{"compound": "V_O–H complex near the a-Al2O3/a-InGa3Zn2O8 interface", "system": "d_int = 5.2 Å (in a-Al2O3, from interface #1)", "method": "TASK", "remark": "one site in one model; shallow levels aren't counted; the passivant doesn't stay bonded at the defect", "stable charge with the Fermi level at the VBM of amorphous InGa3Zn2O8 [e]": 3, "stable charge with the Fermi level at the CBM of amorphous InGa3Zn2O8 [e]": 1}
{"compound": "wurtzite Al0.75Sc0.25N with Mg on 4.17% of the cation sites and Si on 4.17% of the cation sites", "system": "stress-free, one quasi-random Al32Sc12Si2Mg2N48 cell", "method": "r²SCAN+rVV10", "effective coordination number of Mg": 4.0, "mean bond length of Mg [Å]": 2.058, "effective coordination number of N": 3.7, "mean bond length of N [Å]": 1.924}
{"compound": "amorphous phase of InGaZnO4 (270 K/ps quench)", "system": "O atom (neighbours Ga at 1.84 Å (which has 4 O), In at 2.15 Å (6 O), In at 2.18 Å (4 O); 3.61 Å from the defect) at an O vacancy holding one H (charge -1; as H on metal; the missing O was bonded to 2 In and 1 Ga; nearest metals In at 1.8 Å, Ga at 2.1 Å, In at 2.4 Å, In at 3.5 Å and Ga at 3.5 Å)", "method": "r²SCAN", "remark": "such values missed their lab check; a learned potential made the glass; it may ionize in a larger cell; metals trap two of the electrons, and in HSE06 such forms are almost never as stable as charge +1", "quadrupole coupling C_Q of ¹⁷O [MHz]": 5.94, "field-gradient asymmetry η": 0.30}
{"compound": "bixbyite In2O3", "system": "silicon–hydrogen complex (Si_{In}–H_{i}), charge +2, on the In site with 6 O at 2.13 to 2.23 Å, atom: O with 1 H at 0.98 Å, 3 In at 2.16 to 2.23 Å and 1 O at 2.53 Å, 1.0 Å from the defect", "method": "HSE06 ΔSCF on r²SCAN geometries", "remark": "such values missed their lab check", "core-level O 1s binding-energy shift (relative to the perfect crystal) [eV]": 2.49}
{"compound": "hexagonal wurtzite Al0.67Sc0.33N having Zn on 18.8% of its cation sites and compensating vacancies on 6.25% of its N sites", "system": "zero external stress, single Al23Sc16Zn9N45 SQS cell, lowest-lying free (unconstrained) switching path found, 48-f.u. cell", "method": "HSE06 on r²SCAN+rVV10 geometries", "calculated band gap (at the transition state) [eV]": 1.74}
{"compound": "AlN(10-10), with one NH2 on each top Al and one H on each top N", "system": "band of the wag of NH2 bonded to Al and Hf (mixed with the twist of NH2 bonded to Al and Hf; one mode per cell) at the reacting site after the step N-H* + HfCl4 → N-HfCl3* + HCl, 0.9 nm² cell", "method": "GGA-PBEsol", "remark": "the product may have lower forms", "harmonic wavenumber [cm-1]": 853}
{"compound": "Si substituting for Al at the coincidence interface of Al-terminated θ-CuAl2(001) with two sheets of graphene", "system": "one solute atom per 1.08 nm², matched at 3:20 surface cells, rotated by 15°, graphene strained by 3.5% and -0.4%", "method": "RPBE+D4", "remark": "not checked against measurements; an idealized interface, with no sites tried inside the graphene", "segregation energy from a substitutional site in bulk CuAl2 (negative if bound) (most stable site) [eV]": -0.10}
{"compound": "bimolecular gas-phase exchange SiH2Cl2 + Zn(C2H5)2 → SiH2ClCH2CH3 + Zn(C2H5)Cl", "method": "ωB97M-V//ωB97X-D3(BJ)", "remark": "not checked against measurements", "activation enthalpy at 298 K (from separated reactants, singlet path) [kJ/mol]": 76.8}